{"compound": "Ge (germanium)", "space_group": "Fd-3m", "system": "ordered Se-for-Ge substitution (1 per 16 Ge sites), neutral Ge15Se cell of symmetry F-43m, in tension along [111], other stresses relaxed", "method": "r2SCAN", "true stress at 1% tensile strain [GPa]": 0.84, "true stress at 2.5% tensile strain [GPa]": 2.02, "true stress at 5% tensile strain [GPa]": 4.18, "true stress at 7.5% tensile strain [GPa]": 6.05, "true stress at 10% tensile strain [GPa]": 7.58, "true stress at 12.5% tensile strain [GPa]": 8.90}
{"compound": "Ru (ruthenium)", "space_group": "P63/mmc", "system": "ordered Te-for-Ru substitution (1 per 16 Ru sites), neutral Ru15Te cell of symmetry P-6m2, in tension along [0001], other stresses relaxed", "method": "r2SCAN", "remark": "run without spin, though a magnetic state lies lower at the highest stress", "true stress at 1% tensile strain [GPa]": 4.72, "true stress at 2.5% tensile strain [GPa]": 11.3, "true stress at 5% tensile strain [GPa]": 20.8, "true stress at 7.5% tensile strain [GPa]": 28.0, "true stress at 8.8% tensile strain [GPa]": 30.5, "true stress at 10% tensile strain [GPa]": 32.6}
{"compound": "Co (cobalt)", "space_group": "P63/mmc", "system": "in tension along [10-10], other stresses relaxed", "method": "r2SCAN", "true stress at 1% tensile strain [GPa]": 2.04, "true stress at 2.5% tensile strain [GPa]": 5.63, "true stress at 5% tensile strain [GPa]": 11.1, "true stress at 7.5% tensile strain [GPa]": 15.1, "true stress at 10% tensile strain [GPa]": 18.0}
{"compound": "InP (indium phosphide)", "space_group": "F-43m", "system": "ordered Al-for-In substitution (1 per 8 In sites), neutral In7AlP8 cell of symmetry F-43m, in tension along [111], other stresses relaxed", "method": "PBEsol", "true stress at 1% tensile strain [GPa]": 1.09, "true stress at 2.5% tensile strain [GPa]": 2.73, "true stress at 5% tensile strain [GPa]": 5.41, "true stress at 7.5% tensile strain [GPa]": 7.83, "true stress at 10% tensile strain [GPa]": 9.95, "true stress at 12.5% tensile strain [GPa]": 11.6}
{"compound": "ZrC", "space_group": "Fm-3m", "system": "in tension along [110], other stresses relaxed", "method": "r2SCAN", "remark": "past the first instability in r2SCAN", "true stress at 30% tensile strain [GPa]": 54.2, "true stress at 32.5% tensile strain [GPa]": 54.0, "true stress at 35% tensile strain [GPa]": 53.2, "true stress at 37.5% tensile strain [GPa]": 51.8}
{"compound": "Mo (molybdenum)", "space_group": "Im-3m", "system": "ordered Te-for-Mo substitution (1 per 16 Mo sites), neutral Mo15Te cell of symmetry Pm-3m, in tension along [100], other stresses relaxed", "method": "r2SCAN", "true stress at 1% tensile strain [GPa]": 3.01, "true stress at 2.5% tensile strain [GPa]": 7.12, "true stress at 5% tensile strain [GPa]": 13.2, "true stress at 7.5% tensile strain [GPa]": 18.2, "true stress at 10% tensile strain [GPa]": 21.7, "true stress at 12.5% tensile strain [GPa]": 23.6}
{"compound": "RuSi (ruthenium monosilicide)", "space_group": "Pm-3m", "system": "in uniaxial strain normal to (111), lateral lattice held", "method": "r2SCAN", "true stress at 1.2% tensile strain [GPa]": 4.29, "true stress at 3% tensile strain [GPa]": 10.1, "true stress at 6% tensile strain [GPa]": 17.8}